GGA-PBEsol predicts that silver has a ν<sub>VRH</sub> of 0.364, a longitudinal acoustic velocity (polycrystalline average) of 3.935 km s⁻¹, a transverse wave speed c<sub>T</sub> in a polycrystalline solid of 1.819 km s⁻¹ and a Debye temperature derived from elastic moduli of 239.1 K. When it is measured, the Poisson's ratio is 0.37 (fcc), the longitudinal speed of sound is 3.8 km/s, the transverse speed of sound is 1.61 km/s (isotropic) and the Debye temperature is 225 K (bulk).